Crystal, Symmetry, Theory, Incompressibility [GPa]
Fr2GeCl4, I4/mmm, HISS, 19
ScTaMo4, No. 216, PET-MAD-S 1.6 (machine-learned potential), 158
HfNbAsP, No. 187, PBEsol, 159
Pt4Si3Ge, No. 6, PBEsol, 186